compound; symmetry; case; theory; remark; result
reaction Al(CH3)3* → Al(CH3)2* + CH3* on Al/Ni-terminated NiAl(110) precovered with 3.0 Me-amd per nm²; -; 1.64 nm² cell, Me-amd: N,N'-dimethylacetamidinate; optB88-vdW//rev-vdW-DF2; this method puts whole depositions too far uphill; reaction energy E_rxn, non-interacting separate adsorbates 0.12 eV
aluminum monophosphide; F-43m, no. 216; pure shear stress on the (111) plane in the [1-10] direction; r²SCAN; -; ρv² of the slowest elastic wave under 31.5% shear strain 4.7 GPa
diamond-cubic germanium; -; B_Ge–Vac_Ge, M_tot = 1 μ_B at q = 0, M_tot = 0 μ_B at q = -1; HISS + one-dimensional multiphonon theory with HSE06 coupling; "the spin is unsure; a lower electronic state was found; the pair isn't bound at some charges; from an extrapolated curve; near or past the s-wave limit, so it only shows fast capture; such values missed their lab check badly, and real capture can be far faster"; σ_p (direct multiphonon, 300 K, q = -1) 7.3e-14 cm²
zinc-blende ZnS; F-43m; In on Zn's site next to a vacancy of Zn, in the lowest form on its migration path; r²SCAN; "a rival form or path lies close; not checked against measurements"; "ΔV_rel (q = -1, E_F = E_V) 0.9 Å³; V_rel (q = -1, E_F = CBM) -8.4 Å³"